Computed values

crystal & symmetry & system & theory & remark & energy of substitution [eV] \\
\hline
Rh6B2Sn3Bi2 & P-62m, hexagonal & silver substituting for rhodium, 1 out of 12 & PET-OMat-S (machine-learned potential) & - & 1.54 \\
Pb4SSe2Te & P2/m, monoclinic & antimony substituting for tellurium, 1 out of 4 & PBEsol & doubtful & 1.22 \\
NbSnS3Se & P3m1, trigonal & nitrogen substituting for sulfur (site 6 of 6), 1 out of 18 & r2SCAN-L & doubtful: it includes the strain energy of another functional's geometry & 0.84 \\
Mg-Al compound Mg5Al9 & R-3m, rhombohedral & silicon substituting for aluminum (site 1 of 3), 1 out of 36 & HSE06 & - & 0.38 \\
zirconium vanadium manganese germanide (Zr2VMnGe2) & P-4m2, tetragonal & chromium substituting for manganese, 1 out of 4 & r2SCAN+rVV10 & doubtful: it includes the strain energy of another functional's geometry & 0.31 \\
cesium silver chloride (CsAgCl3) & I4/mmm, tetragonal & barium substituting for cesium, 1 out of 6 & vdW-DF2 & - & -3.04 \\
rhombohedral Al4C3 & - & bromine substituting for carbon (5-fold site), 1 out of 27 & HSE06 & - & 6.05 \\
zirconium tantalum carbide (ZrTaC2) & R-3m, rhombohedral & hafnium substituting for zirconium, 1 out of 8 & BEEF-vdW & doubtful: it includes the strain energy of another functional's geometry & -0.18 \\
Pt-Al compound Pt2Al3 & P-3m1, trigonal & tantalum substituting for platinum, 1 out of 18 & HSE06 & - & 5.28 \\
Zr-Rh-Al compound ZrRhAl2 & P4/mmm, tetragonal & indium substituting for aluminum, 1 out of 16 & HSE06 & - & 1.08 \\
cesium indium bromide (CsInBr3) & R-3, rhombohedral & cadmium substituting for indium (site 1 of 2), 1 out of 6 & r2SCAN & - & 0.14 \\
Pd-Zn-In compound PdZnIn4 & P4/mmm, tetragonal & tin substituting for indium, 1 out of 16 & PBEsol & - & -0.02 \\
HHgOF & P212121 & Zn substituting for Hg, 1 in 8 & SCAN+rVV10 & doubtful: it includes the strain energy of another functional's geometry & -2.72 \\
Ba-Pd-Zn compound Ba3Pd4Zn4 & I-42m, tetragonal & gold substituting for zinc, 1 out of 12 & r2SCAN & - & -0.38 \\
zirconium vanadium carbide (Zr3V2C5) & R-3m, rhombohedral & titanium substituting for zirconium (site 2 of 2), 1 out of 12 & r2SCAN & doubtful: the cells may differ in a second way, such as a distortion that only some of them made, so their differences needn't come from the stated change & 0.00 \\
magnesium hafnium carbide (MgHf2C) & R3m, rhombohedral & silicon substituting for carbon, 1 out of 7 & LDA & doubtful: it includes the strain energy of another functional's geometry & 2.52 \\